First-principles data

Cu2Al3 (P-3m1, #164), Ir atom occupying a Cu lattice site (Ir_Cu), site fraction 1/12 by MACE-MPA-0 (machine-learned potential) => substitutional energy -2.3 eV
CoNi7 (P-6m2, #187), neutral Co-on-Ni antisite (Co_Ni) (site 3 of 3), in the nickel-rich limit, using a cell of 24 atoms by r2SCAN+rVV10 (remark: doubtful: it includes the strain energy of another functional's geometry) => energy of formation -0.5 eV
VZn8 (I4/mmm) by vdW-DF2 => N(E) within ~0.4 eV of EF 0.489 states/eV per atom, DOS spin polarization near EF 17.93 %, maximum spin magnetic moment on a single atom 1.356 Bohr magnetons
Mg3SiO (Imma, #74) by r2SCAN => E_f -1.1 eV per atom
Pt3In8Ga (Pm-3m), (111) surface, 7.4 Å film by r2SCAN+SOC => N(E) within ~0.2 eV of EF 0.389 states/eV per atom
Cd2Zn2Se3Te (R3m, #160) by PBEsol => volume 27 Å3/atom
Mg2Ga2Al3(100) surface (C2/m, #12), 14.2 Å thick by r2SCAN+D3(BJ) (remark: doubtful: it includes the strain energy of another functional's geometry) => E_surf 1.0 J m⁻²
CoGa5 (I4/mcm, #140), neutral vacancy on the Ga sublattice (V_Ga) (9-fold site), in the cobalt-rich limit, using a cell of 24 atoms by LDA (remark: doubtful: it includes the strain energy of another functional's geometry) => energy of formation 0.5 eV
TbRuGa3 (Pm-3m, #221), neutral O interstitial (O_i), 30-site supercell by HSE06 => total spin magnetic moment of the cell 36.57 Bohr magnetons, maximum spin magnetic moment on a single atom 6.062 Bohr magnetons
Ti2MnIn (P4/mmm, #123) by PBEsol => E_f -0.3 eV per atom
TiRuRhAl (F-43m), (110) surface, 6.4 Å film by optB88-vdW => N(E) within ~0.2 eV of EF 0.665 states/eV per atom
LaAg6Al6 (C2/m), neutral Ag vacancy (site 1 of 3), 26-atom cell by HSE12s => N(E) within ~0.4 eV of EF 0.269 states/eV per atom
NbMo2Se6 (Cm, #8) by HSEsol => N(E) within ~0.2 eV of EF 0.305 states/eV per atom
RbBaBr3 (Pmmn, #59) by HSE06 => calculated VBM–CBM gap 5.3 eV
TiIrO4, film with its surfaces parallel to the (110) planes, ~9 Å thick ({100} of the parent tetragonal lattice), outermost O replaced by Se by HSE12s => N(E) within ~0.2 eV of EF 0.270 states/eV per atom
Ru4IrNi2 (P3m1) by PBEsol => lattice parameter a 2.667 Å, lattice constant c 28.95 Å